Computed values

ωB97M-V/SMD//B3LYP-D4 predicts that the first transition state in the aqueous cleavage of the Si-Si bond of SiF3-Si(GeH3)3 (a cluster model of SiGe) by OH⁻ (3 further explicit waters, etchant at 1 mol/L, associative path; at this point: Si-O forms and 2 H transfers) has a bond order (Wiberg) of the Si–Si linkage to the departing fragment of 0.92, an intrinsic atomic orbital partial charge on the central silicon atom of 1.68 e, a partial charge on the leaving silicon from intrinsic atomic orbital analysis of -0.13 e and a Wiberg bond order of the Si–O bond being formed of 0.17.
ωB97M-V/SMD//B3LYP-D4 gives the intermediate in the aqueous cleavage of the Si-Si bond of Si(OH)3-SiH2F (a cluster model of silicon) by F⁻ (3 further explicit waters, etchant at 1 mol/L, associative path; at this point: adduct) a bond order (Wiberg) of the Si–Si linkage to the departing fragment of 0.84, an intrinsic atomic orbital partial charge on the central silicon atom of 1.55 e, a partial charge on the leaving silicon from intrinsic atomic orbital analysis of 0.77 e and a Si-F WBO (newly formed bond) of 0.41.
ωB97M-V/SMD//B3LYP-D4 predicts that the first intermediate in the aqueous cleavage of the Si-Si bond of SiH2(NH2)-SiH3 (a cluster model of silicon-rich nitride) by OH⁻ (3 further explicit waters, etchant at 1 mol/L, associative path; at this point: adduct) has a bond order (Wiberg) of the Si–Si linkage to the departing fragment of 0.92, an intrinsic atomic orbital partial charge on the central silicon atom of 0.87 e, a partial charge on the leaving silicon from intrinsic atomic orbital analysis of 0.27 e and a Si-O WBO (newly formed bond) of 0.40.
ωB97M-V/SMD//B3LYP-D4 gives the second transition state in the aqueous cleavage of the Si-Si bond of SiF3-SiH2OH (a cluster model of silicon) by HF (3 further explicit waters, etchant at 1 mol/L, associative path; at this point: Si-Si breaks and 3 H transfers) a bond order (Wiberg) of the Si–Si linkage to the departing fragment of 0.10, an intrinsic atomic orbital partial charge on the central silicon atom of 2.04 e and a partial charge on the leaving silicon from intrinsic atomic orbital analysis of 0.16 e.
ωB97M-V/SMD//B3LYP-D4 predicts that the intermediate in the aqueous oxidation of the Si-Si bond of Si(OH)F-Si on an edge of a ten-atom cage cut from silicon and capped with H, as on a (100) face (a cluster model of silicon) by H2O2 with F⁻ (3 further explicit waters, etchant at 1 mol/L, its parts already together, multistep oxidation; at this point: adduct) has a bond order (Wiberg) of the Si–Si linkage to the departing fragment of 0.85, an intrinsic atomic orbital partial charge on the central silicon atom of 1.20 e and a partial charge on the leaving silicon from intrinsic atomic orbital analysis of -0.04 e.
ωB97M-V/SMD//B3LYP-D4 gives the second transition state in the aqueous cleavage of the Si-Si bond of SiH(OSiH3)(SiH3)-SiH3 (a cluster model of silicon's native oxide) by HF2⁻ with NH4⁺ (3 further explicit waters, etchant at 1 mol/L, its parts already together, associative path; at this point: Si-Si breaks) a bond order (Wiberg) of the Si–Si linkage to the departing fragment of 0.26, an intrinsic atomic orbital partial charge on the central silicon atom of 1.17 e and a partial charge on the leaving silicon from intrinsic atomic orbital analysis of -0.19 e.
ωB97M-V/SMD//B3LYP-D4 gives the second transition state in the aqueous oxidation of the Si-Si bond of SiH(SiH3)(OH)-SiH3 (a cluster model of silicon) by H2O2 with F⁻ (3 further explicit waters, etchant at 1 mol/L, its parts already together, multistep oxidation; at this point: Si-O forms, Si-Si breaks, O-O breaks and H transfer) a bond order (Wiberg) of the Si–Si linkage to the departing fragment of 0.66, an intrinsic atomic orbital partial charge on the central silicon atom of 0.90 e and a partial charge on the leaving silicon from intrinsic atomic orbital analysis of 0.26 e.
ωB97M-V/SMD//B3LYP-D4 gives the second transition structure for HO₂⁻ oxidation of the Si-Si bond in water, SiH(SiH₃)₂-SiH₃ cluster model of silicon (6 further explicit waters, etchant at 1 mol/L, multistep oxidation; at this point: 2 Si-O bonds form, Si-Si breaks and O-O breaks) a bond order (Wiberg) of the Si–Si linkage to the departing fragment of 0.64, an intrinsic atomic orbital partial charge on the central silicon atom of -0.04 e, a partial charge on the leaving silicon from intrinsic atomic orbital analysis of 0.70 e and a Wiberg bond order of the Si–O bond being formed of 0.19.